[rev-vdW-DF2//r2SCAN+rVV10] SiO2(101) (α-cristobalite, 4.9 single silanols/nm²), reaction O-H* + BCl3 + pyridine → O-BCl2* + pyridine·HCl (first ligand exchange), simulation box cross-sectional area: 1.63 nm2 (remark: r2SCAN+rVV10 missed its lab check on barriers; a higher saddle may lie on the way; the saddle covers only a later part of the step): activation barrier (from the start of the path) = 0.13 eV, transition-state energy (relative to the separated reactants) = -2.42 eV, overall barrier (largest rise from any state to a later one, desorption included) = 1.47 eV